a free-standing (001) film of 10 cation layers cut from rutile (P42/mnm) TiO2, 2×2 cell, with 12 H2O taken up on each face per 84 Å² cell; r2SCAN+rVV10 (remark: not checked against measurements; some molecules are loosely bound and turn easily; sensitive to the arrangement of H); percentage change from bulk in the separation of cation layers 7 and 8 (labelled from the surface whose vacuum level is higher) 3.2 %; percentage change from bulk in the separation of cation layers 8 and 9 (labelled from the surface whose vacuum level is higher) -3.4 %; percentage change from bulk in the separation of cation layers 9 and 10 (labelled from the surface whose vacuum level is higher) 4.6 %
interstitial H at the coincidence interface of NiAl(110) with Ta-terminated WC-type TaN(0001), one solute atom per 1.51 nm², matched at 13:20 surface cells, rotated by 16.1°, TaN strained by 1.5% and -0.6%; RPBE (remark: the same calculation in r2SCAN missed its lab check; an idealized interface, with no sites tried inside the TaN; the conductor would break within itself first); Rice-Wang change in work of separation per solute atom, solute on the NiAl fracture surface (negative if embrittling) -0.22 eV
wurtzite-structure Ga0.75Sc0.25N with 8.33% of its cation sites occupied by Y, zero stress, one Ga32Sc12Y4N48 SQS supercell, best unconstrained minimum-energy path found for switching 48 f.u.; PBEsol (remark: not checked against measurements); polarization switching barrier 71.8 meV per formula unit
non-crystalline In–Ga–Zn oxide with [In]:[Ga]:[Zn] = 1:2:1, O atom (bonded to 2 Ga and 1 Zn; 3.22 Å from the defect) at an O vacancy (charge +2; the missing O was bonded to 3 Ga; nearest metals Ga at 2.5 Å, Ga at 2.6 Å, Ga at 2.8 Å, Zn at 3.5 Å and Ga at 3.6 Å); r2SCAN (remark: not checked against measurements; a learned potential made the glass; includes a lasting rearrangement of the glass; without the cell's charged background, about 0.2 eV higher per unit of positive charge; with the core hole its sign may differ); initial-state O 1s core-level binding energy shift relative to the O average in the defect-free film 0.45 eV; initial-state chemical shift of the O 1s XPS binding energy from the same atom's defect-free value 0.30 eV
AlRu (No. 221); r2SCAN; formation energy from the elements -0.71 eV/atom [lab value: formation enthalpy = -120 kJ/mol]
InN (No. 186), (0001) I1 intrinsic stacking fault, 3% out-of-plane compression, with work against the resulting constant stress counted in the energy; HSE06 on r2SCAN geometries; change in electron potential energy across the fault in the direction of the cation face -0.167 eV
bare Rh(111), reaction SiH3* → SiH2* + H* (further dissociation; following SiH4 → SiH3* + H*; the grafted Si is bonded to three Rh of the surface), 0.99 nm² cell; rev-vdW-DF2//r2SCAN+rVV10 (remark: not checked against measurements; a ligand had already left the adsorbed group, unlike in the equation; its electronic state is in doubt; r2SCAN+rVV10's magnetism here may be an artefact; the starting fragment isn't quite the equation's); reaction energy, E(products) − E(reactants) 0.12 eV; ΔE to the best-site product found 0.00 eV
greenockite (CdS), zirconium replacing cadmium (Zr(Cd)), optimal growth conditions for doping, Zr at -2.38 eV and Cd at 0 eV on a chemical-potential scale where the pure elements are 0; r2SCAN+rVV10 with HSE06 band edges (remark: not checked against measurements); formation energy in the +2 charge state with the Fermi level at the valence band maximum -1.90 eV; formation energy (E_F = E_g/2) 0.33 eV